Simulation summary

We ran PET-OMat-S (machine-learned potential) on monoclinic LiNaTaNbSe$_{6}$ (Cm) (1/1 superlattice) and found that its E$_{form}$ is -0.70 eV per atom.
When Cd3MgSe2S2 (R3m) (2 + 2 superlattice) is calculated with BLYP (remark: doubtful: it includes the strain energy of another functional's geometry), the E$_{form}$ is -0.92 eV per atom.
We ran mBJ on trigonal LaYAu$_{2}$O$_{4}$ (P$\bar{3}$m1) (1/1 superlattice) and found that its electron effective mass m* is 0.74 m_0.
We ran DFT (PBEsol) on orthorhombic FePtMn$_{2}$Co$_{2}$Ni$_{2}$ (Amm2) (1/1 superlattice) and found that its magnetization M is 1.26 μB/atom.